Crystal & Symmetry & Case & Method & Remark & Result & observed \\
\hline
Rb2TiCl4Br2 & I4/mmm, tetragonal & - & r2SCAN+D3(BJ)-ATM & doubtful & hole effective mass mh* harmonically averaged over directions 1.284 mₑ & - \\
K2CdGeSe4 & I-42m, tetragonal & (100) facet, 7.9 Å slab & HSE & - & computed Eg^dir 3.224 eV & - \\
CoNiGe (cobalt nickel germanide) & - & (10-10) film, thickness t ≈ 11 Å (ordered-cell indices), Pt substitution at the outermost Co sites & LDA & - & DOS within ~0.2 eV of EF 0.917 states/eV per atom; largest local spin magnetic moment μ_spin 0.001 Bohr magnetons & - \\
Cs2SnCl4Br2 & I4/mmm, tetragonal & - & GGA-PBEsol & - & shear modulus (VRH average) 6.11 GPa; E_VRH 15.44 GPa; elastic stiffness constant C11 20.11 GPa; elastic stiffness constant C12 5.26 GPa; elastic stiffness constant C13 7.86 GPa & - \\
Sr2Cu3O5 (strontium copper oxide) & Cmmm, orthorhombic & - & PBEsol+DMFT & - & long-time d-shell moment in the paramagnet (maximum over sites) 0.342 Bohr magnetons; largest instantaneous d-electron local moment 0.907 Bohr magnetons; quasiparticle mass enhancement 3.096 & - \\
Nb4Ir4Ga2BiSb & I-4 & - & PBE0 & - & S-wave velocity of the polycrystalline material 2.635 km/s; Debye temperature from elastic constants 329.0 K & - \\
BaAu2GaGe (barium gold gallium germanide) & P4/nmm, tetragonal & (100) facet, 9.2 Å slab & PET-OMat-S (machine-learned potential) & - & surface energy σ 0.60 J/m² & - \\
IrRh2Ni2Al5 & R3m & (11-20) surface, 6.2 Å film & N12 & doubtful & DOS within ~0.2 eV of EF 0.482 states/eV per atom & - \\
CoSi4 (cobalt silicide) & P3121, trigonal & Ir(Co) center, 1 of 6 replaced & r2SCAN+rVV10 & - & DOS within ~0.4 eV of EF 0.207 states/eV per atom & - \\
Ni3Sn2Sb (nickel tin antimonide) & Cmcm, orthorhombic & - & LDA & - & DOS within ~0.4 eV of EF 0.497 states/eV per atom & - \\
BeHg3S4 (beryllium mercury sulfide) & I-42m, tetragonal & Cd(Hg) center (site 1 of 2), 1 of 24 replaced & M06 & - & computed largest gap near EF 2.314 eV; computed energy gap between occupied and unoccupied states 2.314 eV & - \\
Ti6CuTe2 (titanium copper telluride) & P-62m, hexagonal & (10-10) facet, 6.1 Å slab & HSE & doubtful: it includes the strain energy of another functional's geometry & surface energy σ 1.42 J/m² & - \\
Bi2Ti4O11 (bismuth titanium oxide) & P-1, triclinic & P(O) center (site 5 of 6), 1 of 22 replaced & LDA & doubtful & computed largest gap near EF 0.848 eV & undoped Bi2Ti4O11 (monoclinic, C2/c): optical gap 3.24 eV (powder, UV-Vis diffuse reflectance) \\
Cd2Zn3S3Se2 & R3m, rhombohedral & - & r²SCAN & - & E_f -0.84 eV/atom & - \\
TiTe & P4/nmm & neutral C interstitial, 32-atom cell, Ti-rich & rVV10 & - & E_f 1.51 eV & - \\
BaCaIr2N2 (barium calcium iridium nitride) & P-4m2, tetragonal & - & rev-vdW-DF2 & - & DOS within ~0.4 eV of EF 0.375 states/eV per atom & - \\
La3Ga4 intermetallic & Immm, orthorhombic & - & HSE & - & E_f -0.75 eV/atom & - \\
Ta5Mo3 intermetallic & P4/mmm, tetragonal & - & BEEF-vdW & doubtful: it includes the strain energy of another functional's geometry & E_f -0.16 eV/atom & - \\
NaGdSe2 (sodium gadolinium selenide) & R-3m, rhombohedral & (11-20) facet, 6.2 Å slab & HSE & - & total magnetic moment per atom 1.75 μ_B/atom & - \\
Hf4Ir4Co2Ni2Al3Ga & Fmm2, orthorhombic & - & r²SCAN & doubtful: it includes the strain energy of another functional's geometry & E_f -0.85 eV/atom & - \\
InP (indium phosphide) & P42/mnm, tetragonal & (100) facet, 14.3 Å slab & r2SCAN+D3(BJ)-ATM & - & IP 5.50 eV & InP (F-43m): ionisation energy 5.65 eV ((100) face, cleaned and annealed surface, UV photoemission) \\
CaMgF4 (calcium magnesium fluoride) & C2/c, monoclinic & (110) facet, 9.6 Å slab & r²SCAN & - & electron affinity χ 0.62 eV & - \\
thortveitite-type Y2Si2O7 & - & Pb(Si) center, 1 of 6 replaced & GW (G₀W₀@HSE06) & - & computed largest gap near EF 5.918 eV; computed energy gap between occupied and unoccupied states 5.918 eV & - \\
Ti6Pb2O & P-3m1 & - & rMS-RPBEl & - & DOS within ~0.4 eV of EF 0.983 states/eV per atom & - \\